Computed values

| Formula | System | Functional | Mean NN distance [Å] | out-of-plane distance between the outermost atoms [Å] | Lattice parameter a [Å] | b-axis length [Å] | Average distance from the Mo site to its 8 nearest neighbors [Å] |
|---|---|---|---|---|---|---|---|
| MoSeTe | two-dimensional crystal | PBEsol | 2.579 | 3.656 | 3.382 | 5.838 | 2.780 |